First-principles data

YScAu4Ga2 (R-3m) | r2SCAN meta-GGA | bulk modulus K 105 GPa
tristrontium magnesium disilicate (Sr$_{3}$MgSi$_{2}$O$_{8}$) (#15) | r2SCAN meta-GGA | NN Si–O separation 1.60 angstrom | NN Mg–O separation 2.06 angstrom | NN Sr–O separation 2.37 angstrom